DFT results

We ran r2SCAN+rVV10 on Nb7S12 [C2/m, No. 12] and found that its mean Bader charge (Nb) is 1.61 e and its mean Bader charge (S) is -0.94 e.
We ran r2SCAN on Ti3Nb13 [Amm2, No. 38] and found that its mean Bader charge (Ti) is 0.82 e and its mean Bader charge (Nb) is -0.19 e.
We ran r2SCAN on YAu4Bi [F-43m, No. 216] and found that its mean Bader charge (Y) is 1.87 e, its mean Bader charge (Au) is -0.47 e and its mean Bader charge (Bi) is 0.01 e.
When CaAg4In6 [I-42m, No. 121] is calculated with r2SCAN, the mean Bader charge (Ca) is 1.40 e, the mean Bader charge (Ag) is -0.53 e and the mean Bader charge (In) is 0.12 e.
We ran r2SCAN on Ba2Ag3ZnIn4 [P-4m2, No. 115] and found that its mean Bader charge (Ba) is 1.28 e, its mean Bader charge (Ag) is -0.66 e, its mean Bader charge (Zn) is -0.26 e and its mean Bader charge (In) is -0.08 e.
We ran r2SCAN on Sr2CaAl9 [R-3m] and found that its mean Bader charge (Sr) is 1.19 e, its mean Bader charge (Ca) is 1.35 e and its mean Bader charge (Al) is -0.42 e.
We ran r2SCAN on BaCu3Zn9 [C2/m] and found that its mean Bader charge (Ba) is 1.12 e, its mean Bader charge (Cu) is -0.26 e and its mean Bader charge (Zn) is -0.04 e.
We ran r2SCAN+rVV10 on LaYSb [P4/nmm] and found that its mean Bader charge (La) is 1.25 e and its mean Bader charge (Sb) is -1.99 e.